{"compound": "Zn2OS", "space_group": "I-42d", "method": "the RPA on a second structure type (on r²SCAN's orbitals)", "E_rel (α-NaFeO2 type, RPA) [meV per atom]": 282, "abs(E_RPA − E_RPA(α-NaFeO2-type)) [meV per atom]": 282}
{"compound": "Cd2OTe", "space_group": "I-42d", "method": "the RPA on a second structure type (on r²SCAN's orbitals)", "E_rel (α-NaFeO2 type, RPA) [meV per atom]": 225, "abs(E_RPA − E_RPA(α-NaFeO2-type)) [meV per atom]": 225}